DFT results

We ran DFT-LDA on Al₂CoIr (space group #123) and found that its DOS within ~0.2 eV of E_F is 0.372 states/eV per atom, its avg. Fermi velocity v_F is 3.396 10⁵ m/s and its largest single-site spin moment (m_max) is 0.000 Bohr magnetons.